Formula; Case; Method; Result
β-Si3N4(0001) with 6.0 Si-H and 6.0 NH per nm²; etch step (*N)2(*NH)SiH + HF(g) → (*N)2(*NH)SiF + H2(g) (HF replacing H), 1.50 nm² cell; r2SCAN+rVV10; "change in zero-point energy from the adsorbed reactant to the transition state -0.08 eV; zero-point vibrational energy (ZPVE) contribution to the transition state energy relative to isolated reactants 0.00 eV; zero-point energy term in the adsorption energy of the pre-reaction complex 0.08 eV; ZPE correction to the reaction energy (separated reactants → separated products) -0.14 eV"
α-cristobalite SiO2(101) with a single-silanol density of 4.9 nm⁻²; "reaction O-Sn(tBu)(NMe2)2* + NH3 → O-Sn(tBu)(NH2)(NMe2)* + HNMe2 (co-reactant's ligand exchange; following O-H* + Sn(tBu)(NMe2)3 → O-Sn(tBu)(NMe2)2* + HNMe2; the grafted Sn is bonded to one O of the surface), 1.63 nm² cell"; r2SCAN+rVV10; "ZPE(TS) − ZPE(adsorbed reactants) -0.04 eV; ZPE contribution to the barrier height measured from the separated reactants 0.06 eV; ZPE(adsorbed pre-reaction complex) − ZPE(separated reactants) 0.10 eV; ZPE correction to the reaction energy from separated reactants to separated products 0.06 eV"